We ran r2SCAN with HSE06 band edges on the point defect B_O in hexagonal La₂O₃ (on the 1a site with 6 La + 6 O neighbours at a mean 2.94 Å, in the growth that favours it most, with chemical potentials relative to the elements of -0.77 eV for B and -6.12 eV for O) (remark: not checked against measurements) and found that its formation energy with Fermi level at valence band top (charge +4) is -10.45 eV, its formation energy with Fermi level at valence band top (charge +3) is -7.32 eV, its formation energy with Fermi level at valence band top (charge +2) is -3.95 eV, its formation energy with Fermi level at valence band top (charge +1) is -0.54 eV, its formation energy with Fermi level at valence band top (charge 0) is 3.14 eV and its formation energy with Fermi level at valence band top (charge -1) is 6.89 eV.

When the point defect Mo_In in InAl₇N₈ (Cm) (an ordered alloy, with the pure elements as reservoirs) is calculated with HSE06 hybrid DFT (remark: a hybrid suits this metal reservoir poorly; not checked against measurements), the formation energy with Fermi level at valence band top (charge -1) is 5.95 eV.

We ran HSE06 hybrid DFT on the point defect As_Mg in MgO (with the pure elements as reservoirs) (remark: not checked against measurements) and found that its formation energy with Fermi level at valence band top (charge -2) is 19.84 eV and its formation energy with Fermi level at valence band top (charge -3) is 25.86 eV.

When the point defect Ruᵢ in CaF₂ (Fm3̄m) (in the growth that favours it most, with chemical potentials relative to the elements of 0 eV for Ru) is calculated with r2SCAN with HSE06 band edges (remark: a lower state may be missing; an unsure finite-size correction; not checked against measurements), the formation energy with Fermi level at valence band top (charge +4) is -7.75 eV, the formation energy with Fermi level at valence band top (charge +3) is -6.57 eV, the formation energy with Fermi level at valence band top (charge +2) is -3.52 eV, the formation energy with Fermi level at valence band top (charge -3) is 32.98 eV and the formation energy with Fermi level at valence band top (charge -4) is 42.23 eV.

We ran r2SCAN with HSE06 band edges on the point defect Tiᵢ in zinc-blende SiC (in the growth that favours it most, with chemical potentials relative to the elements of -1.51 eV for Ti) (remark: a lower state may be missing; not checked against measurements) and found that its formation energy with Fermi level at valence band top (charge +2) is 4.97 eV, its formation energy with Fermi level at valence band top (charge +1) is 6.72 eV, its formation energy with Fermi level at valence band top (charge 0) is 8.89 eV and its formation energy with Fermi level at valence band top (charge -1) is 11.61 eV.

When the point defect Clᵢ in ZnO (in the growth that favours it most, with chemical potentials relative to the elements of -1.2 eV for Cl) is calculated with r2SCAN with HSE06 band edges (remark: a lower state may be missing; not checked against measurements), the formation energy with Fermi level at valence band top (charge +1) is 2.77 eV, the formation energy with Fermi level at valence band top (charge 0) is 4.60 eV, the formation energy with Fermi level at valence band top (charge -1) is 6.59 eV and the formation energy with Fermi level in mid gap is 4.05 eV.

When the point defect Ag_Cd in zinc-blende CdS (F4̄3m) (in the growth that favours it most, with chemical potentials relative to the elements of -0.17 eV for Ag and -1.58 eV for Cd) is calculated with r2SCAN with HSE06 band edges (remark: the defect may not keep this charge in a larger cell; not checked against measurements), the formation energy with Fermi level at valence band top (charge +1) is 1.05 eV.

When Zn on W's site in 2H-WS2 (P63/mmc) (in the growth that favours it most, with chemical potentials relative to the elements of -1.95 eV for Zn and -2.74 eV for W) is calculated with r2SCAN+rVV10 with HSE06 band edges (remark: an unsure finite-size correction; not checked against measurements), the formation energy with Fermi level at valence band top (charge -3) is 7.36 eV.

When interstitial K in wurtzite GaN (P63mc) (in the growth that favours it most, with chemical potentials relative to the elements of -0.18 eV for K) is calculated with r2SCAN with HSE06 band edges (remark: a lower state may be missing; not checked against measurements), the formation energy with Fermi level at valence band top (charge +1) is 5.93 eV and the formation energy with Fermi level in mid gap is 7.53 eV.

We ran r2SCAN with HSE06 band edges + a polaron self-interaction correction on Ge on Ti's site in rutile TiO2 (P42/mnm) (in the growth that favours it most, with chemical potentials relative to the elements of -3.25 eV for Ge and -7.76 eV for Ti) (remark: not checked against measurements) and found that its formation energy with Fermi level at valence band top (charge +1) is 0.08 eV.

We ran r2SCAN with HSE06 band edges on the point defect Bᵢ in beta-Si₃N₄ (in the growth that favours it most, with chemical potentials relative to the elements of -0.51 eV for B) (remark: a lower state may be missing; not checked against measurements) and found that its formation energy with Fermi level at valence band top (charge +2) is 1.24 eV, its formation energy with Fermi level at valence band top (charge -1) is 10.89 eV and its formation energy with Fermi level at valence band top (charge -2) is 15.63 eV.

When the point defect Wᵢ in BN (F4̄3m) (in the growth that favours it most, with chemical potentials relative to the elements of 0 eV for W) is calculated with r2SCAN with HSE06 band edges (remark: a lower state may be missing; not converged with the cell's size; not checked against measurements), the formation energy with Fermi level at valence band top (charge +1) is 16.93 eV, the formation energy with Fermi level at valence band top (charge 0) is 19.52 eV, the formation energy with Fermi level at valence band top (charge -1) is 25.25 eV, the formation energy with Fermi level at valence band top (charge -2) is 30.64 eV and the formation energy with Fermi level in mid gap is 19.52 eV.

When the point defect Taᵢ in trigonal LiNbO₃ (in the growth that favours it most, with chemical potentials relative to the elements of -2.05 eV for Ta) is calculated with r2SCAN with HSE06 band edges (remark: a lower state may be missing; an unsure finite-size correction; the guest may have taken a host atom's site; not checked against measurements), the formation energy with Fermi level at valence band top (charge +5) is -17.27 eV and the formation energy with Fermi level in mid gap is -4.69 eV.

When the point defect As_O in sinoite (Si₂ON₂) (with the pure elements as reservoirs) is calculated with HSE06 hybrid DFT (remark: not checked against measurements), the formation energy with Fermi level at valence band top (charge -1) is 10.50 eV.

We ran r2SCAN+rVV10 with HSE06 band edges on the point defect Cr_As in monoclinic As₂Te₃ (on the 4i site with 6 Te neighbours at a mean 2.87 Å, in the growth that favours it most, with chemical potentials relative to the elements of -1.18 eV for Cr and 0 eV for As) (remark: the defect may not keep this charge in a larger cell; not checked against measurements) and found that its formation energy with Fermi level at valence band top (charge -2) is 2.49 eV.

When the point defect Cuᵢ in HfZrO₄ (P1̄) (an ordered alloy, in the growth that favours it most, with chemical potentials relative to the elements of 0 eV for Cu) is calculated with r2SCAN with HSE06 band edges (remark: a lower state may be missing; not checked against measurements), the formation energy with Fermi level at valence band top (charge +3) is -3.73 eV, the formation energy with Fermi level at valence band top (charge +2) is -2.72 eV, the formation energy with Fermi level at valence band top (charge +1) is -0.41 eV, the formation energy with Fermi level at valence band top (charge 0) is 4.31 eV, the formation energy with Fermi level at valence band top (charge -1) is 8.75 eV and the formation energy with Fermi level in mid gap is 2.28 eV.